Calculated properties

With B3LYP-D4/C-PCM, we obtain for SiH(SiH$_{3}$)$_{2}$–GeH$_{3}$ + H2O (aqueous Si–Ge cleavage, SiGe cluster model) (microsolvated by 3 additional waters, in pure water, direct adduct-free channel) (remark: this method missed its lab check; ωB97M-V's barriers for Ge and SiGe are far above those from measured etch rates) a free energy rise between the two structures that determine the ωB97M-V barrier (25 °C) of 144.6 kJ mol⁻¹.

Calculations on the ligand-exchange pathway from IrCl(CO)$_{3}$ + Zn(C$_{2}$H$_{5}$)$_{2}$ to Ir(C$_{2}$H$_{5}$)(CO)$_{3}$ + Zn(C$_{2}$H$_{5}$)Cl in the gas phase with ωB97X-D3(BJ) yield an activation entropy at 298 K and 1 bar relative to the separated reactants on the singlet surface of -194.1 J/(mol K) and a vibrational zero-point component of Δ‡H on the singlet PES referenced to the separated reactants of 2.3 kJ mol⁻¹.

With rev-vdW-DF2//r2SCAN+rVV10, we obtain for the reaction HfCp(NMe2)3 → Hf(C5H5)(NMe2)2* + NMe2* (HfCp(NMe2)3 = (cyclopentadienyl)tris(dimethylamido)hafnium) at a full inhibitor layer of trimethoxy(propyl)silane (bound by Si(nPr)(OMe)3 → SiC6H15O3* + ½ H2; 1.9 per nm²) on clean Ru(0001) surface (1.57 nm² supercell) (remark: not checked against measurements; a product has no bond to the surface, and might desorb; the inhibitors move aside, over an unknown barrier) an adsorbed-product state energy with respect to the isolated reactants of 1.52 eV.

With rev-vdW-DF2, we obtain for Nb incorporated at one Si lattice site in the surface plane of NiSi(111) with mixed Ni–Si termination (indexed with b < a < c) (remark: this method missed its lab check on pure metals) an energy to replace one silicon atom with niobium using the elemental solids as reservoirs of 1.32 eV and a segregation energy relative to the equivalent site 4.9 Å below the surface (negative if this site is favored) of -0.34 eV.

With transition-state theory on r2SCAN+rVV10 (no better than guessing on published processes), we obtain for the initial uptake of MoO2Cl2 with no inhibitor on bare W(110) versus amorphous HfO2 with 6.7 OH per nm² (precursor at 10 Pa) (remark: this method missed its lab check on sticking probabilities; first steps on ideal surfaces, not a film's selectivity; one patch of a glass that a learned potential made; this approach missed its lab check on selectivity; uptake on W(110) may be too high) a log10 of the ratio of the uptake rate on W(110) to that on HfO$_{2}$ at 250 °C of 0.0, a log10 of the ratio of the uptake rate on W(110) to that on HfO$_{2}$ at 400 °C of 0.0 and a log10 of the ratio of the uptake rate on W(110) to that on HfO$_{2}$ at 550 °C of 0.0.

Calculations on the reaction ZrCl$_{3}$(g) + e⁻ → ZrCl$_{2}$⁺(g) + Cl⁻(g) + e⁻ with ωB97M-V//ωB97X-D3(BJ) (remark: not checked against measurements) yield a thermodynamic energy threshold E$_{thr}$ at 0 K of 8.89 eV.

With ωB97M-V//ωB97X-D3(BJ), we obtain for gaseous MoF5(SH) (name: pentafluoro(sulfanyl)molybdenum) a Mo 4d weight in the excess-electron MO of the relaxed anion of 66 %, a F 2p weight in the excess-electron MO of the relaxed anion of 25 %, an added-electron orbital character not attributable to occupied free-atom shells (geometry-optimized anion) of 6 % and a √⟨r²⟩ of the excess-electron orbital at the anion's equilibrium structure of 1.4 Å.

With HSE06, we obtain for Mo on Si's site in 4H-SiC (P63mc) (on the quasi-cubic site of Si, net spin 1 μB at charge +1 and 2 μB at charge 0) a total mass-weighted distortion ΔQ (+1/0) of 0.63 amu^½ Å and a max. atomic displacement, +1/0 of 0.06 Å.

With transition-state theory on HSE06-D3(BJ)//r2SCAN+rVV10, we obtain for the reaction SiH2Cl2(g) + H* → SiH2Cl* + HCl(g) (exchange with a surface group; the two bonds swap partners) at a surface Ge atom on Ge(110):H (1.36 nm² surface cell) (remark: not checked against measurements) a lg(r/s⁻¹) per free surface site, gas → TS, 1 Torr, 300 °C of -13.5, a lg(r/s⁻¹) per free surface site, gas → TS, 1 Torr, 400 °C of -11.2, a lg(r/s⁻¹) per free surface site, gas → TS, 1 Torr, 500 °C of -9.4, a log10 of the rate constant in s⁻¹ from the adsorbed state at 300 °C of -5.7, a log10 of the rate constant in s⁻¹ from the adsorbed state at 400 °C of -3.0 and a log10 of the rate constant in s⁻¹ from the adsorbed state at 500 °C of -1.0.

Calculations on the gas-phase reaction Ca(OtBu)2 → Ca(OH)(OtBu) + Me2C=CH2 with transition-state theory on CCSD(T)//PBE0-D3(BJ) (remark: not checked against measurements) yield a log10[k∞(200 °C)/s⁻¹] of -16.1, a log10[k∞(300 °C)/s⁻¹] of -10.9 and a log10[k∞(400 °C)/s⁻¹] of -7.3.

With ωB97M-V/SMD//B3LYP-D4 with no outer waters, we obtain for aqueous [Fe(HS)(H2O)5]²⁺ (octahedral, sextet; ligand, in any protonation state: sulfide) a Wiberg bond order from Fe to HS of 0.86, a lowest Fe–O(H2O) WBI of 0.14 and a largest Wiberg index between iron and any aqua ligand of 0.22.

Calculations on an O atom (neighbours Zn at 1.88 Å (which has 3 O), In at 2.13 Å (5 O), In at 2.26 Å (6 O), In at 2.41 Å (5 O); 2.52 Å from the defect) at an O vacancy (charge +1; the missing O was bonded to 2 In and 2 Zn; nearest metals Zn at 1.8 Å, In at 2.1 Å, Zn at 2.2 Å, In at 2.9 Å and Zn at 3.0 Å) in a-InZnO (In:Zn = 1:3) with HSE06 on r2SCAN geometries (remark: not checked against measurements; a learned potential made the glass; it may ionize in a larger cell; this form is never the stable one in HSE06) yield an isotropic component of the ¹⁷O hyperfine tensor of -54.7 MHz, a smallest-magnitude principal value of the ¹⁷O hyperfine tensor of -44.9 MHz, an intermediate-magnitude principal value of the ¹⁷O hyperfine tensor of -45.4 MHz and a largest-magnitude ¹⁷O A-tensor principal component of -73.9 MHz.

With optB88-vdW//r2SCAN+rVV10, we obtain for HfCl4 adsorbed on a full inhibitor layer of dichlorodimethylsilane (bound by SiMe2Cl2 + H* → SiC2H6Cl* + HCl; 2.8 per nm²) on amorphous SiO$_{2}$ surface bearing 4.1 OH groups per nm² (1.45 nm² supercell) (remark: not checked against measurements; one patch of a glass that a learned potential made; the slab has a lower form) a molecular E$_{ads}$, negative for exothermic adsorption of -0.60 eV.

Calculations on the Be–Ta pair (neutral atoms, isolated) (pair energy minus the sum of the isolated-atom energies, lowest state found) with scalar-relativistic ωB97M-V (remark: not checked against measurements; lacks spin-orbit coupling, which matters here) yield a V(r = 0.7 Å) of 157.9 eV, a V(r = 0.8 Å) of 96.16 eV, a V(r = 0.9 Å) of 58.98 eV, a V(r = 1 Å) of 36.52 eV, a V(r = 1.1 Å) of 23.07 eV and a V(r = 1.2 Å) of 15.06 eV.

Calculations on the reaction SiH3* + H* → SiH2* + H2(g) (elimination from an adsorbed fragment; the group's H leaves with the other site's H) at the two atoms of one dimer (Si-SiH3 and Si-H) on hydrogen-passivated (2×1) reconstruction of the silicon (001) surface, outside the reaction site (2.36 nm² surface cell) with HSE06-D3(BJ)//r2SCAN+rVV10 (remark: not checked against measurements) yield an activation energy of 2.75 eV and an overall energy barrier including desorption (largest rise from any state to a later one) of 2.75 eV.

With a collision-limit estimate on r2SCAN-D4//PBE0-D3(BJ), we obtain for the gas-phase reaction Hf(NMe2)3(O2CH) → Hf(NMe2)3 + O2CH (remark: not checked against measurements; the functionals disagree widely) an upper bound on log10(k∞/s⁻¹) at 200 °C of -38.5, an upper bound on log10(k∞/s⁻¹) at 300 °C of -28.4 and an upper bound on log10(k∞/s⁻¹) at 400 °C of -21.3.